First-principles data

InAlPAs (Pmm2), +2% uniaxial strain along [100], other dimensions held
functional: HSE06 hybrid DFT
calculated band gap: 1.77 eV

zirconium dioxide (#29), ε_biax = +3% in the (100) plane
functional: r2SCAN meta-GGA
static dielectric constant: 31.5
measured: ZrO2 (phase not stated): static permittivity = 24 (approximate, gate dielectric)

In4NPAs2 (Cm)
functional: DFT (PBEsol)
bulk modulus: 67 GPa

BaSiSO6 (#216)
functional: r2SCAN meta-GGA
remark: without LO-TO splitting
highest zone-center phonon: 691 cm-1

palladium(II) selenide (#84)
functional: r2SCAN meta-GGA
remark: doubtful
density of states within about 0.4 eV of the Fermi level: 0.162 states/eV per atom

In3PAs2 (#44)
functional: GFN1-xTB (tight binding)
bulk modulus: 57 GPa

NbBiLi2O6 (#148)
functional: MACE-MPA-0 (machine-learned potential)
shear modulus (Hill average): 68.13 GPa
Young's modulus (Hill average): 171.6 GPa
elastic constant C11: 208.9 GPa
elastic constant C12: 65.17 GPa
elastic constant C13: 82.08 GPa
elastic constant C33: 192.0 GPa

Ga2Li2SSe3 (#156)
functional: DFT-LDA
remark: doubtful: it includes the strain energy of another functional's geometry
formation energy: -0.63 eV/atom

GaBP2 (P3m1)
functional: revPBE
volume: 16.6 Å³/atom

CsCl-type FeCo
functional: DFT (PBEsol)
density of states within about 0.2 eV of the Fermi level: 0.761 states/eV per atom
mean Fermi velocity: 3.691 10⁵ m/s
spin polarisation near the Fermi level: -58.29 %
largest spin moment on one atom: 2.722 μB
energy relative to the C2/m structure: -37.90 meV/atom
measured: ordered moment = 2.8 μB (for Fe, ordered alloy, approximate, neutron diffraction and magnetization)

ZrS2, sheet, +1.5% uniaxial strain along a shortest lattice vector, other dimensions held
functional: WC
calculated smallest direct gap: 1.504 eV

Mo6PbSe4S4 (P-1), -0.5% biaxial strain in the (001) plane
functional: PET-OMat-S (machine-learned potential)
volume: 20.5 Å³/atom

Nb2ZrHf3N6 (#156)
functional: PET-MAD-S 1.6 (machine-learned potential)
elastic constant C44: 168.5 GPa
Poisson's ratio (Hill average): 0.285
longitudinal speed of sound in a polycrystal: 5.889 km/s
transverse speed of sound in a polycrystal: 3.228 km/s
elastic Debye temperature: 474.9 K

SnZnAl2O6 (#187)
functional: MACE-MPA-0 (machine-learned potential)
volume: 11.7 Å³/atom

PtWSe4 (#156)
functional: vdW-DF-cx
density of states within about 0.2 eV of the Fermi level: 0.183 states/eV per atom

Cs2CoSiO4 (Cmc21), spins alternating (001) planes
functional: DFT (PBEsol)
density: 4.809 g/cm³
mean distance to the nearest neighbour: 2.020 Å